DFT results

| compound | space group | method | volume [Å³/atom] |
|---|---|---|---|
| ZnCu2SiSeSTe2 | Cm | GGA-PBEsol | 22.4 |